First-principles data

We ran r2SCAN on Rb2HPO3 (Pnma, no. 62) and found that its main component V_zz of the EFG tensor at H is 1.58 ×10²¹ V/m², its η_Q(H) is 0.02, its magnitude of C_Q(H) is 0.109 MHz, its highest ν_NQR(H) is 0.083 MHz, its main component V_zz of the EFG tensor at P is 2.86 ×10²¹ V/m² and its η_Q(P) is 0.10. When Ir4Zr2MgY (R-3m, no. 166) is calculated with r2SCAN, the main component V_zz of the EFG tensor at Y is 0.35 ×10²¹ V/m², the η_Q(Y) is 0.00, the main component V_zz of the EFG tensor at Mg is -0.22 ×10²¹ V/m², the η_Q(Mg) is 0.00, the magnitude of C_Q(Mg) is 1.04 MHz and the highest ν_NQR(Mg) is 0.312 MHz.